1. SiO2 (amorphous, OH coverage 4.1 nm⁻²), reaction (O)2Si(SiCl3)Cl* + H2O → (O)2Si(SiCl3)(OH)* + HCl (co-reactant's ligand exchange; following O-H* + Si2Cl6 → O-Si(SiCl3)Cl2* + HCl and then O-H* + O-Si(SiCl3)Cl2* → (O)2Si(SiCl3)Cl* + HCl; the grafted Si is bonded to two O of the surface; SiCl3 = trichlorosilyl), periodic cell with a 1.45 nm² cross section: rev-vdW-DF2//r2SCAN+rVV10 (remark: not checked against measurements; one patch of a glass that a learned potential made) initial-state adsorption energy ΔE_ads (negative if energetically favourable) -0.51 eV, reaction energy after byproduct desorption, relative to the separated reactants -0.07 eV, reaction energy ΔEr before product desorption, referenced to the separated reactants -0.50 eV, energy required to desorb the gaseous product 0.42 eV
2. SiH3N(CH3)2* → SiH2N(CH3)2* + H* step on Si-terminated t-MoSi2(112) at a N(CH3)2 precoverage of 4.0 nm⁻², simulation cell of 1.24 nm² in the surface plane: harmonic transition-state theory on rev-vdW-DF2 (remark: this method missed its lab check on clean surfaces' barriers; the surface itself rearranges; may be too fast, as any rise to the separated fragments isn't counted) log10 of the forward rate coefficient in s⁻¹ at 200 °C -1.8, log10 of the forward rate coefficient in s⁻¹ at 300 °C 0.4, log10 of the forward rate coefficient in s⁻¹ at 400 °C 2.0, base-10 logarithm of the reaction probability per incident gas molecule at 300 °C, if not blocked by the layer -13.0
3. wurtzite AlN (P6_3mc, hexagonal), Y_Al-V_Al complex, charge -2, spin 1/2, about Cs symmetry, nucleus: N with 3 Al at 1.86 Å, with the most spin: r2SCAN on HSE06 geometries e²Qq/h (¹⁴N) 4.84 MHz, spin-up minus spin-down electron count in the atom's Voronoi cell 0.745 electrons
4. bare m-HfO2(-111), band of the rock of CH3 bonded to Si (mixed with the antisymmetric Si-C stretch of CH3 bonded to Si; the 3rd highest in wavenumber of 3 such; 3 modes per cell) at the reacting site after the step SiMe3Cl → SiMe3* + Cl*, lateral cell size 1.3 nm²: r2SCAN+rVV10 (remark: such values missed their lab check in r2SCAN+rVV10; the product may have lower forms) ν̃_harm of the band's lowest-wavenumber component 670 cm⁻¹, highest harmonic frequency in the band 694 cm⁻¹
5. hydroxylated monoclinic ZrO2(-111), with 4.5 bridging OH per nm², reaction O-Zr(OtBu)3* + H2O → O-Zr(OH)(OtBu)2* + tBuOH (co-reactant's ligand exchange; following O-H* + Zr(OtBu)4 → O-Zr(OtBu)3* + tBuOH; the grafted Zr is bonded to two O of the surface), 1.33 nm² cell: transition-state theory on rev-vdW-DF2//r2SCAN+rVV10 (remark: r2SCAN+rVV10 missed its lab check on barriers; a higher saddle may lie on the way; the barrier may be largely the molecule's release from another site) log10 of the barrier-crossing rate in s⁻¹ per vacant site from the gas phase at 200 °C and 1 Torr 3.0, log10 of the barrier-crossing rate in s⁻¹ per vacant site from the gas phase at 300 °C and 1 Torr 2.8, log10 of the barrier-crossing rate in s⁻¹ per vacant site from the gas phase at 400 °C and 1 Torr 2.6, base-10 log of the elementary-step rate constant, in s⁻¹, from the adsorbed initial state at 100 °C 0.6, base-10 log of the elementary-step rate constant, in s⁻¹, from the adsorbed initial state at 200 °C 3.1, base-10 log of the elementary-step rate constant, in s⁻¹, from the adsorbed initial state at 300 °C 4.8
6. clean Si(100)-p(2×2) buckled-dimer surface after addition of 3.4 Br atoms per nm², recoil ejection of Br from the surface, individual trajectory of bromine recoiling perpendicularly outward from the very top of the slab, initial kinetic energy 4.746 eV, 1 Br–Si bond to the surface, 0 K, 1.18 nm² cell: r2SCAN molecular dynamics mag. moment on the Br (atomic spheres, 16.28 fs) 0.00 μB, mag. moment on the Br (atomic spheres, 35.22 fs) 0.00 μB, mag. moment on the Br (atomic spheres, 58.12 fs) 0.00 μB, mag. moment on the Br (atomic spheres, 85.95 fs) 0.31 μB, mag. moment on the Br (atomic spheres, 121.72 fs) 0.42 μB, mag. moment on the Br (atomic spheres, 169.41 fs) 0.45 μB
7. hydroxylated w-ZnO(0001) with a bridging OH coverage of 5.6 nm⁻², surface Zn atom (bonded to 3 O, and to Cl of the adsorbate; 1.3 Å below the adsorbate-free surface's top heavy atom; one of 2 alike) beside reacted AlCl3 (split into AlCl2 (on O and Zn) and Cl (on Zn)), adsorbate coverage of 0.92 per nm²: r2SCAN on r2SCAN+rVV10 geometries (remark: the slab has an unscreened polarization field; other products may be lower) Zn Bader charge (ground state) 1.25 e, q_Bader(Zn) with the core hole (hole charge included) 1.82 e, peak-to-peak variation of the initial-state zinc 2p3/2 shift among like atoms 0.20 eV
8. Si0.5Ge0.5(100)-2×1 with 1 ML of H (one on every dimer atom), adsorbed product of the step Si-H* + Si2Cl6 → Si-Si(SiCl3)Cl2* + HCl (SiCl3 = trichlorosilyl), adsorbate coverage of 0.82 per nm²: r2SCAN on r2SCAN+rVV10 geometries (remark: one random arrangement of the alloy; the product may have lower forms) ΔVL on adsorption with respect to the adsorbate-free substrate 0.29 eV